{"compound": "Mg₂Rh₃In(110) surface", "space_group": "No. 123", "system": "thickness t = 8.9 Å", "method": "rev-vdW-DF2", "work function [eV]": 4.5}